Computed values

According to rev-vdW-DF2, CdI2-type vanadium diiodide (remark: open d shells are described poorly without a U) has a highest phonon frequency, without LO-TO splitting of 216 cm-1, a zero-point energy of 0.022 eV/atom and a vibrational entropy at 298 K per mole of formula units of 126.6 J/(mol K).
According to RPBE-D3//r²SCAN+rVV10, (3-aminopropyl)triethoxysilane adsorbed on hydroxylated anatase TiO2(001), with 4.7 terminal OH per nm² (intact molecule, surface coverage 0.78 nm^-2) (remark: not checked against measurements; the real surface's reconstruction is left out) has an adsorption energy (negative if bound) of -1.81 eV.
According to r²SCAN on r²SCAN+rVV10 geometries, a surface O atom (bonded to Si, and to Ga of the adsorbate; accepting an H bond from O; 0.4 Å below the adsorbate-free surface's top heavy atom) beside the adsorbed product of the step O-H* + GaEt3 → O-GaEt2* + C2H6 on α-cristobalite SiO2(101) with 4.9 single silanols per nm² (coverage 0.61 per nm²) (remark: the product may have lower forms) has a Bader charge of O (ground state) of -1.51 e and a Bader charge of O (with the core hole, counting its charge) of -0.86 e.
According to r2SCAN, polar orthorhombic (Pca21) HfO2 with In on 18.8% of the cation sites and compensating vacancies on 4.69% of the O sites (stress-free, one quasi-random Hf26In6O61 cell) (remark: not checked against measurements; the polar phase is strongly distorted) has a mean optical permittivity of 4.60.
At the HSE06 on r²SCAN geometries level, an In atom (bonded to 6 O; 3.88 Å from the defect) at an O vacancy holding one H (charge +1; as H on metal; the missing O was bonded to 2 In and 2 Ga; nearest metals Ga at 1.8 Å, In at 2.1 Å, Ga at 2.3 Å, In at 2.5 Å and In at 3.6 Å) in amorphous InGaZnO4 (cooled at 270 K/ps) (remark: such values missed their lab check, which had only other elements; a learned potential made the glass) shows a quadrupole coupling C_Q of ¹¹⁵In of 238 MHz.
According to PBE0-D3(BJ)/SMD//B3LYP-D4 with no outer waters, the ligand-exchange equilibrium [Zr(OH)4(H2O)2] + NH2OH ⇌ [Zr(NH2O)(OH)3(H2O)2] + H2O in water (ligand, in any protonation state: hydroxylamine) (remark: not checked against measurements, and ωB97M-V/SMD's mean absolute error on binding constants is 8.1 log units) has a log10 of the equilibrium constant at 25 °C of 2.0.
According to optB88-vdW//rev-vdW-DF2, CCH2CH2CCCHCHC adsorbed on Ir(111) with an O precoverage of 5.8 nm⁻² (1.03 nm² surface supercell) (remark: the same calculation in rev-vdW-DF2 missed its lab check on clean surfaces; the layer rearranges into a higher form than its reference, and a lower one may exist) has a formation energy (against CH4(g) and H2(g)) of 8.57 eV and a change in adsorption energy from the clean surface (positive if weaker) of 1.65 eV.
According to a collision-limit estimate on PBE0-D3(BJ), the gas-phase reaction SiCl(OMe)3 → SiCl(OMe)2 + OMe (remark: not checked against measurements) has a log10 of an upper bound on the high-pressure rate constant in s⁻¹ (200 °C) of -33.2, a log10 of an upper bound on the high-pressure rate constant in s⁻¹ (300 °C) of -23.9 and a log10 of an upper bound on the high-pressure rate constant in s⁻¹ (400 °C) of -17.5.
According to r2SCAN, F-43m GaAs containing 6.9×10²⁰ cm⁻³ of Ge_As defects (3.12% of As sites) (neutral dopants in a periodic supercell, undoped r2SCAN lattice parameters, without SOC) (remark: not checked against measurements) has a calculated band gap of the undoped host of 0.926 eV.
According to one-shot HSE06 on r²SCAN+rVV10 orbitals and geometries, a free-standing (111) slab of polar orthorhombic (Pca21) Hf0.5Zr0.5O2 with 2 cation layers (polar c axis, alternating Hf/Zr planes, 1 × (F⁻ added to the positive face, O → F on the negative face) per 45 Å² surface cell) (remark: not checked against measurements) has a surface energy (mean of both faces, relative to the crystal and free HF and H2O at 0 K) of 0.73 J/m2, an energy relative to the bulk monoclinic (P21/c) phase and free HF and H2O at 0 K of 582.1 meV per cation, an energy of the crystal that it was cut from relative to the bulk monoclinic (P21/c) phase of 66.1 meV per cation, an energy change from the bare film (per pair of charges put on the faces, taking up HF and giving off H2O, negative if favorable) of -2.606 eV and a change in ionisation energy from the bare film (from the bulk band edge, mean of both faces) of 0.29 eV.
At the r²SCAN+rVV10 with HSE06 band edges level, an interstitial arsenic atom (As_{i}) in gamma-indium monoselenide (remark: a lower state may be missing) shows a transition level above valence band (+1/0) of 0.31 eV, a transition level below conduction band (+1/0) of 0.84 eV, a transition level above valence band (0/-1) of 0.81 eV and a transition level below conduction band (0/-1) of 0.34 eV.
At the r2SCAN level, cleavage on the (100) plane of NiSi [Pnma] (MnP-type structure, axes b < a < c, cut between atomic planes 0.87 Å apart, with Ni outermost on one side and Si on the other, reconstructed in a cell of 5.56 × 6.69 Å) (remark: not checked against measurements; r2SCAN probably overstates the clean faces' magnetism) shows a relaxed work of separation (both faces together, for the lowest structure found in r2SCAN) of 4.08 J/m².
At the r2SCAN level, an O atom (neighbours Zn at 1.97 Å (which has 4 O), In at 2.11 Å (6 O), In at 2.22 Å (5 O), In at 2.34 Å (6 O); 2.72 Å from the defect) at an O vacancy holding one H (charge +1; as H on metal; the missing O was bonded to 2 In and 2 Zn; nearest metals Zn at 1.8 Å, Zn at 1.9 Å, In at 2.2 Å, In at 2.6 Å and Ga at 3.4 Å) in amorphous In-Ga-Zn oxide (In:Ga:Zn = 2:1:2) (remark: such values missed their lab check; a learned potential made the glass; the sign means little, as η is near 1) shows a quadrupole coupling C_Q of ¹⁷O of -1.60 MHz and a field-gradient asymmetry η of 0.83.
According to HSE06 on r²SCAN geometries, an O atom (bonded to 1 In, 1 Ga and 1 Zn; 3.21 Å from the defect) at an O vacancy holding one H (charge -1; as H on metal; the missing O was bonded to 2 In and 2 Zn; nearest metals Zn at 2.0 Å, In at 2.3 Å, In at 2.4 Å, Ga at 2.5 Å and Zn at 2.6 Å) in amorphous 3:1:1 indium-gallium-zinc oxide (remark: such values missed their lab check; a learned potential made the glass; it may ionize in a larger cell; metals trap two of the electrons, and in HSE06 such forms are almost never as stable as charge +1) has a quadrupole coupling C_Q of ¹⁷O of 4.83 MHz.
At the r²SCAN-D4//ωB97X-D3(BJ) level, the gas-phase dissociation IMe → C5H7N2 (SMILES [CH2]n1[c-][n+](C)cc1) + H (parent molecule: 1,3-dimethylimidazol-2-ylidene) (remark: not checked against measurements) shows a bond dissociation energy at 0 K of 3.81 eV.
At the PBEsol level, polar orthorhombic HfO2 whose cation sites are 12.5% Al and 6.25% Ce, with 3.12% of the O sites vacant to compensate (relaxed lattice parameters and positions (zero stress), one Hf26Al4Ce2O62 SQS, no configurational averaging) (remark: not checked against measurements) shows a mean optical permittivity of 5.13.
According to ωB97M-V//ωB97X-D3(BJ), gaseous Mo(iPr)F5 (name: pentafluoro(isopropyl)molybdenum) (remark: not checked against measurements) has a vertical ionization energy of 10.65 eV, a vertical electron affinity of 2.91 eV, an adiabatic electron affinity of 3.49 eV and an anion vertical detachment energy of 4.11 eV.
According to detailed balance with unit sticking on rev-vdW-DF2, SiF2I2/IrSi(011), Si-terminated, axes b < a < c (remark: this method missed its lab check on binding energies) has a log10 of the desorption rate constant in s⁻¹ (200 °C) of 10.9, a log10 of the desorption rate constant in s⁻¹ (300 °C) of 11.9 and a log10 of the desorption rate constant in s⁻¹ (400 °C) of 12.5.
At the transition-state theory on ωB97M-V//r²SCAN+rVV10 level, the reaction O-H* + Hf(MeCp)2Me2 → O-Hf(MeCp)Me2* + MeCpH (Hf(MeCp)2Me2 = dimethylbis(methylcyclopentadienyl)hafnium) on amorphous Al2O3 with 7.2 OH per nm² (2.22 nm² cell, gas at 10 Pa) (remark: r2SCAN+rVV10 missed its lab check on sticking probabilities; includes a surface proton's move; one patch of a glass that a learned potential made; the slab has a lower form; with estimated vibrations) shows a log10 of the net rate per site in s⁻¹, ignoring competing reactions (150 °C) of -2.0, a log10 of the net rate per site in s⁻¹, ignoring competing reactions (250 °C) of -2.2, a log10 of the net rate per site in s⁻¹, ignoring competing reactions (350 °C) of -2.4 and a log10 of the net rate per site in s⁻¹, ignoring competing reactions (450 °C) of -2.5.
At the B2GP-PLYP-D3(BJ)//ωB97X-D3(BJ) level, the gas-phase dissociation MoCl(OEt) → Mo(OEt) + Cl (remark: not checked against measurements) shows a bond dissociation energy at 0 K of 4.38 eV.
At the HISS level, silicon substituting for gallium together with added hydrogen near the amorphous SiO2/amorphous InGaZnO4 interface (2.5 Å into the a-InGaZnO4 from interface 1) (remark: one site in one model; shallow levels aren't counted) shows a stable charge across the gap of amorphous InGaZnO4 of 2 e.
At the detailed balance with unit sticking on rev-vdW-DF2 level, CH3CHCH2 on the Al/Rh-terminated (110) surface of RhAl (remark: this method missed its lab check on binding energies) shows a log10 of the desorption rate constant in s⁻¹ (200 °C) of 6.9, a log10 of the desorption rate constant in s⁻¹ (300 °C) of 8.6 and a log10 of the desorption rate constant in s⁻¹ (400 °C) of 9.8.
According to RPBE, the Cl-on-Ni substitutional defect at a CsCl-type NiAl Σ5 (210)[001] symmetric tilt CSL boundary (segregant areal density 1.36 nm^-2) (remark: not checked against measurements) has a segregation energy from the same sort of site in bulk NiAl (negative if bound) (most stable site) of -1.19 eV.
At the rev-vdW-DF2//r²SCAN+rVV10 level, initially clean Al(100) after adsorption of 12.6 F atoms per nm² (surface unit cell of 1.27 nm²) (remark: a rebuilt layer, which a real surface needn't reach; r2SCAN+rVV10 missed its lab check on level shifts) shows a work function of 4.24 eV and a change in work function from the unmodified surface of -0.20 eV.
According to RPBE ΔSCF on r²SCAN+rVV10 geometries, a C atom (in C6H16NSi; bonded to H, N and 2 C; one of 2 alike) of reacted SiH3(NiPr2) (split into C6H16NSi (on Cu) and H (on Cu)) on pristine Cu(111) (θ = 1.14 nm⁻²) (remark: not checked against measurements; other products may be lower; the hole is probably overscreened in this small cell; a charge-transfer final state, so the main line may lie higher) has a core-level C 1s binding-energy shift (relative to C bonded to H, N and 2 C in gaseous SiH3(NiPr2), after adding the adsorbate-free surface's work function) of -0.51 eV.
At the r²SCAN on HSE06 geometries level, a silicon-site vacancy (V_{Si}) in zinc-blende SiGe (an ordered alloy, charge -1, spin 3/2, about Td symmetry, nucleus: Si with 4 Ge at 2.40 to 2.41 Å, 6.17 Å from the atom with the most spin, mean of 12 alike) (remark: the isotropic part lacks core polarization) shows an isotropic ²⁹Si hyperfine coupling a of -4.30 MHz and an axial ²⁹Si hyperfine coupling b (A∥ = a + 2b) of -0.76 MHz.
At the LDA level, Li-In co-doped wurtzite ZnO with 16.7% Li and 16.7% In on the cation sites (relaxed lattice parameters and positions (zero stress), one Zn32Li8In8O48 SQS, no configurational averaging) (remark: the same calculation in r2SCAN+rVV10 missed its lab check; the gap is narrow, which makes responses unsure) shows an optical permittivity perpendicular to c of 5.42 and an optical permittivity along c of 5.60.
At the HSE06 level, copper at the titanium position (Cu_{Ti}) in antiferrodistortive strontium titanium oxide (charge -2, spin 1/2, about C1 symmetry, nucleus: O with 1 Ti at 1.81 Å, 1 Cu at 2.10 Å and 4 Sr at 2.59 to 2.87 Å, 2.1 Å from the atom with the most spin, mean of 2 alike) (remark: some of the distortion may be the host's own) shows a net p spin on the atom (in its PAW sphere) of 0.009 electrons.
At the PBE0-D3(BJ)//ωB97X-D3(BJ) level, the reaction Ga(O2CH)2(g) + e⁻ → Ga(O2CH)⁺(g) + O2CH⁻(g) + e⁻ (remark: not checked against measurements) shows a thermochemical threshold energy at 0 K of 8.16 eV.
At the transition-state theory on optB88-vdW//r²SCAN+rVV10 level, HfCl4 adsorbed on a full inhibitor layer of trimethoxy(propyl)silane (bound by Si(nPr)(OMe)3 + H* → SiC5H13O2* + CH4O; 1.8 per nm²), less one molecule per cell, on TiN(111) surface with a full O monolayer at bulk-continuation N sites, one in three O present as O-H (1.62 nm² surface unit cell) (remark: not checked against measurements; with estimated vibrations) shows a Arrhenius activation energy of molecular desorption (250 °C) of 1.67 eV, a log10 of the rate constant of molecular desorption in s⁻¹ (150 °C) of -1.2, a log10 of the rate constant of molecular desorption in s⁻¹ (250 °C) of 2.6 and a log10 of the rate constant of molecular desorption in s⁻¹ (350 °C) of 5.2.
At the r²SCAN with half a core hole level, an O atom (neighbours In at 2.12 Å (which has 4 O), In at 2.19 Å (5 O), In at 2.26 Å (4 O), In at 2.46 Å (5 O); 2.33 Å from the defect) at an O vacancy (charge 0; the missing O was bonded to 4 In; nearest metals In at 1.5 Å, In at 2.1 Å, In at 2.2 Å, In at 2.6 Å and Zn at 3.7 Å) in amorphous 5:1:6 indium-gallium-zinc oxide (smeared by 1 eV, energy axis anchored to the peak position measured for ZnO) (remark: such values missed their lab check; a learned potential made the glass) shows an onset of the O K-edge absorption (where the cross-section reaches 0.25 Mb) of 530.63 eV, a centroid of the O K-edge absorption (over 528 to 548 eV) of 537.80 eV, a peak energy of the O K-edge absorption (1st of 3 peaks) of 532.4 eV, a peak energy of the O K-edge absorption (2nd of 3 peaks) of 535.7 eV and a peak energy of the O K-edge absorption (3rd of 3 peaks) of 537.9 eV.
At the r2SCAN level, a pair made of a nitrogen-site vacancy and magnesium at the silicon position (V_{N}–Mg_{Si}) in β-silicon nitride (lowest-energy structure taken separately for each charge) (remark: not checked against measurements) shows a lowest principal value of the elastic dipole (positive if it expands the crystal) (charge -1, Fermi level at the valence band top) of -1.3 eV, a middle principal value of the elastic dipole (positive if it expands the crystal) (charge -1, Fermi level at the valence band top) of 6.9 eV and a highest principal value of the elastic dipole (positive if it expands the crystal) (charge -1, Fermi level at the valence band top) of 11.5 eV.